First-principles data

formula  case  theory  remark  result
V_O–S complex near the a-Al2O3/a-InGaZnO4 interface  0.6 Å into the amorphous Al2O3 from interface 1  HISS  one site in one model; a metastable level in HSE06; the passivant doesn't stay bonded at the defect; includes a wider rearrangement of the stack; the same calculation in HSE06 missed its lab check  Fermi level above the amorphous InGaZnO4 VBM at which charge states +3 and +2 have equal formation energy 1.49 eV
amorphous indium gallium oxide with an atomic In:Ga ratio of 3:1  O atom (neighbours In at 2.04 Å (which has 4 O), In at 2.11 Å (6 O), In at 2.15 Å (5 O); 3.33 Å from the defect) at an O vacancy (charge +1; the missing O was bonded to 4 In; nearest metals In at 2.0 Å, In at 2.3 Å, In at 2.6 Å, In at 3.4 Å and In at 3.9 Å)  r²SCAN  a learned potential made the glass; it may ionize in a larger cell; this form is never the stable one in HSE06  s-orbital spin population in the atom's PAW sphere 0.004 electrons; l = 1 projected spin population in the atom's PAW augmentation sphere 0.049 electrons
a-HfO2/a-In3GaZn2O8 stack  O atom (bonded to 1 Zn at 1.94 Å and 2 Hf at 2.03 to 2.15 Å; 0.1 Å into the amorphous HfO2 from the interface) in a stack  HSE06  one small model of the interface  ground-state IAO charge of O -0.95 e
adsorbate-free Ir(111)  C atom (in C2H5Zn; bonded to 2 H, C and Zn) of reacted ZnEt2 (split into C2H5Zn (on Ir) and C2H5 (on Ir)), coverage 0.98 per nm²  r2SCAN+rVV10  other products may be lower  d(C–H) 1.09 Å; length of the C–C bond 1.53 Å; d(C–Zn) 1.95 Å; z − z(top heavy atom of the adsorbate-free surface) 3.9 Å